crystal & symmetry & case & theory & remark & result \\
\hline
gallium nitride & - & Sb$_\text{N}$ center, spin state with total moment 1 μB for defect charge +3 and 2 μB for defect charge +2 & HISS & the spin is unsure; a lower electronic state was found; such values missed their lab check & vertical emission energy if radiative (electron capture at charge +3) 1.33 eV; vertical photoionization energy (hole release from charge +3) 2.73 eV \\
β-silicon nitride & #176 & V$_\text{N}$-Si$_\text{N}$, on N bonded to 3 Si at 1.73 Å on average and N bonded to 3 Si at 1.74 Å on average, magnetization 0 μB per cell at charge 0 and 1 μB per cell at charge -1, not the lowest-energy form at charge -1 & DD-r2SCAN & one charge is never the lowest (negative U); such values missed their lab check & vertical emission energy if radiative (electron capture at charge 0) 1.87 eV; vertical photoionization energy (electron release from charge -1) 3.44 eV; vertical emission energy if radiative (hole capture at charge -1) 3.51 eV; vertical photoionization energy (hole release from charge 0) 5.08 eV \\
corundum (alumina) & - & O$_\text{i}$ center, spin state with total moment 2 μB for defect charge +2 and 1 μB for defect charge +1 & DD-r2SCAN & the same atoms are lower as another defect; the spin is unsure; such values missed their lab check & vertical emission energy if radiative (electron capture at charge +2) 7.16 eV; vertical photoionization energy (hole release from charge +2) 2.99 eV \\
beta-gallium oxide & - & Ni$_\text{Ga}$ center, on Ga bonded to 6 O at 2.00 Å on average, magnetization 0 μB per cell at charge +1 and 1 μB per cell at charge 0 & r2SCAN & such energies were too low in their lab check & vertical emission energy if radiative (electron capture at charge +1) 1.35 eV \\
monoclinic hafnium oxide & #14 & Mo$_\text{i}$ center, total magnetic moment 2 μB for q = +2 and 1 μB for q = +1, metastable configuration at q = +1 & r2SCAN & such energies were too low in their lab check & vertical emission energy if radiative (electron capture at charge +2) 0.99 eV; vertical photoionization energy (electron release from charge +1) 2.67 eV \\
4H-SiC & P63mc & interstitial Ir, net spin 0 μB at charge +1 and 1 μB at charge 0 & DD-r2SCAN & such values missed their lab check & vertical emission energy if radiative (electron capture at charge +1) 1.08 eV; vertical photoionization energy (electron release from charge 0) 2.40 eV; vertical emission energy if radiative (hole capture at charge 0) 1.10 eV; vertical photoionization energy (hole release from charge +1) 2.42 eV \\
diamond cubic Si & Fd-3m & vacancy of Si next to a vacancy of Si, net spin 1 μB at charge +1 and 0 μB at charge 0 & HISS & may be a broken-symmetry spin state; such values missed their lab check & vertical emission energy if radiative (electron capture at charge +1) 0.96 eV; vertical photoionization energy (electron release from charge 0) 1.27 eV; vertical emission energy if radiative (hole capture at charge 0) 0.15 eV; vertical photoionization energy (hole release from charge +1) 0.46 eV \\
monoclinic zirconia & #14 & Si$_\text{Zr}$ center, total magnetic moment 1 μB for q = +1 and 0 μB for q = 0, metastable configuration at q = 0 & HISS & it has rearranged away from the named sites; the host also self-traps holes; such values missed their lab check & vertical emission energy if radiative (hole capture at charge 0) 0.07 eV; vertical photoionization energy (hole release from charge +1) 3.28 eV \\
alpha-quartz SiO2 & P3221 & Ir on Si's site, net spin 0 μB at charge +1 and 1 μB at charge 0, in a metastable form at charge 0 & r2SCAN & such energies were too low in their lab check & vertical emission energy if radiative (electron capture at charge +1) 3.42 eV; vertical photoionization energy (electron release from charge 0) 5.91 eV; vertical emission energy if radiative (hole capture at charge 0) 0.70 eV; vertical photoionization energy (hole release from charge +1) 3.19 eV \\